r2SCAN meta-GGA predicts that YPt5Al2 (space group I4/mmm) has a formation energy of -1.15 eV per atom. rVV10 predicts that monoclinic HfZrTiS6 (space group Cm) has a formation energy of -1.60 eV per atom. r2SCAN+SOC gives Sc3Ru2PdIn3 (space group P-62m) (remark: doubtful: it includes the strain energy of another functional's geometry) a formation energy of -0.55 eV per atom. PET-OMat-S (machine-learned potential) gives a freestanding sheet of hexagonal AsSeCl (space group P6_3mc) (1L) (remark: doubtful: it includes the strain energy of another functional's geometry) a formation energy of -0.45 eV per atom. r2SCAN meta-GGA predicts that tetragonal Yb2Pd5Pt (space group I4/mmm) has a formation energy of -0.73 eV per atom. DFT-LDA gives monoclinic InAl3P2SbAs (space group Cm) a formation energy of -0.36 eV per atom. GGA-PBEsol gives Ti2Mo6Al (space group C2/m) a formation energy of -0.13 eV per atom. HSE06 hybrid DFT predicts that orthorhombic IrB (space group Pnma) (remark: doubtful: it includes the strain energy of another functional's geometry) has a formation energy of -0.33 eV per atom. HSE06 hybrid DFT predicts that HfTaCN (space group P3m1) (remark: doubtful: it includes the strain energy of another functional's geometry) has a formation energy of -1.15 eV per atom. r2SCAN meta-GGA gives orthorhombic Pt6Ir4AlCo (space group Amm2) (remark: not the ground state) a formation energy of -0.12 eV per atom. PET-OMAD-S (machine-learned potential) gives tetragonal RuRh3 (space group I4/mmm) a formation energy of 0.04 eV per atom. GGA-PBEsol gives orthorhombic Ti2Co3Cu3 (space group Fmmm) a formation energy of -0.21 eV per atom.